First-principles data

| Crystal | System | Method | Remark | Core-level Hf 4f7/2 binding-energy shift (relative to the substrate's own line) [eV] |
|---|---|---|---|---|
| hydroxylated monoclinic HfO2(-111), with 2.3 terminal OH and 2.3 bridging OH per nm² | surface Hf atom (bonded to 6 O and H, and to C of the adsorbate; 1.8 Å below the adsorbate-free surface's top heavy atom) beside intact adsorbed AlHMe2, coverage 0.76 per nm² | HSE06 ΔSCF on r²SCAN+rVV10 geometries | its lab check passed, but had no case like this; a bond of the surface opens; less sure for a transition metal in a compound | 0.11 |